First-principles data

Ba5Ta4O15 (P-3m1), (0001) surface by DFT (r2SCAN) -> semilocal electron affinity 1.48 eV, semilocal ionisation energy 5.18 eV
AgGa5S8 (F-43m) by DFT (r2SCAN) -> energy of formation -0.64 eV/atom
Ni3La7 (P6_3mc, #186) by DFT (r2SCAN) -> surface energy of the lowest termination of the easiest face 0.76 J/m²
Ge2Se3 (P21/c) by r²SCAN+rVV10 -> volume 26.0 Å³/atom
orthorhombic Y3Ge5, tantalum dissolved at low concentration by DFT (PBEsol) -> heat of solution of Ta 0.51 eV, heat of solution of Ta at saturation 1.43 eV, change of volume by one atom of Ta -14.4 Å³
Ti7SiN8 (Fm-3m, #225) by DFT (PBEsol) -> net moment 0.00 μB/atom
CsZnTl4 (Immm), (010) surface by RPBE -> surface energy 0.07 J/m2
MoSi (P4/nmm), dilute Ag solute by DFT (r2SCAN) -> heat of solution of Ag 2.48 eV, heat of solution of Ag at saturation 2.48 eV, change of volume by one atom of Ag 3.1 Å³